Computed values

| crystal | symmetry | system | functional | remark | result |
|---|---|---|---|---|---|
| Y5Ga2Sn | Fmmm, #69 | In replacing Sn, sublattice concentration 1/4 | DFT (PBEsol) | doubtful: it relaxed to a cell whose proportions differ from the given one's by over 8% | near-Fermi-level density of states (DOS, window half-width ≈ 0.4 eV) 1.072 states/eV per atom |
| TiAl2 | I41/amd, #141 | Co replacing Al (next to 8 Al and 4 Ti), sublattice concentration 1/16 | optB88-vdW | - | near-Fermi-level density of states (DOS, window half-width ≈ 0.4 eV) 0.552 states/eV per atom |
| ZrCo4Pd | F-43m, #216 | neutral Pd vacancy, supercell size: 24 atoms | v2-sregTM | - | near-Fermi-level density of states (DOS, window half-width ≈ 0.4 eV) 1.042 states/eV per atom; spin polarization near E_F -64.27 %; net spin magnetic moment per cell 22.35 μ_B; maximum local spin moment 1.587 μ_B |
| Sr2MgAu4Ge3 | P-4m2 | Ni substituting for Au (site 1 of 3), 1 in 16 | HSE06 hybrid DFT | - | near-Fermi-level density of states (DOS, window half-width ≈ 0.4 eV) 0.342 states/eV per atom |
| SrCuGe2 | P21/m, #11 | - | BLYP | - | near-Fermi-level density of states (DOS, window half-width ≈ 0.4 eV) 0.335 states/eV per atom |
| V2IrC | P63/mmc | - | HSE06 hybrid DFT | - | near-Fermi-level density of states (DOS, window half-width ≈ 0.4 eV) 0.420 states/eV per atom |
| Sc2Ru12P7 | P-6, #174 | neutral Sc vacancy (15-fold site), supercell size: 42 atoms | DFT (PBEsol) | - | near-Fermi-level density of states (DOS, window half-width ≈ 0.4 eV) 0.609 states/eV per atom |
| SrPdP | Amm2, #38 | - | vdW-DF2 | - | near-Fermi-level density of states (DOS, window half-width ≈ 0.4 eV) 0.556 states/eV per atom |
| Y3ZnAl2 | P4/mmm, #123 | - | r2SCAN+rVV10 | - | near-Fermi-level density of states (DOS, window half-width ≈ 0.4 eV) 0.515 states/eV per atom |
| beta-MoB | - | Au replacing Mo, 12.5% Au substitution | r2SCAN meta-GGA | - | near-Fermi-level density of states (DOS, window half-width ≈ 0.4 eV) 0.408 states/eV per atom |
| W3Mo3Al2 | R32 | Ge substituting for Al, 1 in 8 | mTASK | - | near-Fermi-level density of states (DOS, window half-width ≈ 0.4 eV) 0.385 states/eV per atom |
| TaNbW2 | P4mm, #99 | - | WC | - | near-Fermi-level density of states (DOS, window half-width ≈ 0.4 eV) 0.696 states/eV per atom |
| BaZnGa | P63/mmc | Cs substituting for Ba, 1 in 8 | HSE06 hybrid DFT | - | near-Fermi-level density of states (DOS, window half-width ≈ 0.4 eV) 0.711 states/eV per atom |
| CsCl-type CoSi | Pm-3m | Al substituting for Co, 1 in 16 | r2SCAN+rVV10 | - | near-Fermi-level density of states (DOS, window half-width ≈ 0.4 eV) 0.530 states/eV per atom; spin polarization near E_F -55.37 %; net spin magnetic moment per cell 10.94 μ_B; maximum local spin moment 0.967 μ_B |
| LaNiO3 | R-3c | - | WC | - | near-Fermi-level density of states (DOS, window half-width ≈ 0.4 eV) 0.418 states/eV per atom |
| Fe3CoSi4 | R3 | - | r2SCAN meta-GGA | - | near-Fermi-level density of states (DOS, window half-width ≈ 0.4 eV) 0.423 states/eV per atom; spin polarization near E_F -49.10 %; maximum local spin moment 1.146 μ_B |